formula	space group	case	functional	remark	substitution energy E$_{sub}$ [eV]
elpasolite Cs$_2$NaInF$_6$	-	point defect K$_\text{Na}$, 1 out of 4	DFT (PBE)	-	0.05
Cd2HgS3	P3m1	Zn substituting for Hg (site 2 of 2), 1 in 6	DFT (PBEsol)	-	-1.19
PdPtGe	Cm	Pb substituting for Ge (next to 4 Pd and 5 Pt), 1 in 9	optB88-vdW	-	1.84
A15 Nb$_3$Ge	#223	point defect As$_\text{Ge}$, 1 out of 8	DFT (PBE)	-	-0.29
tetragonal ZrO$_2$	#137	point defect H$_\text{O}$, 1 out of 16	SevenNet-0 (machine-learned potential)	-	4.68
Li3AsO4	Pmn21	N substituting for O (site 3 of 3), 1 in 16	DFT (r2SCAN)	-	5.24
monoclinic ordered Ga$_{0.875}$Al$_{0.125}$As	#6	point defect N$_\text{As}$ (site 1 of 6), 1 out of 16	MACE-MPA-0 (machine-learned potential)	-	0.99
B2 CsCl	-	point defect I$_\text{Cl}$, 1 out of 16	revTPSS	doubtful: it includes the strain energy of another functional's geometry	0.88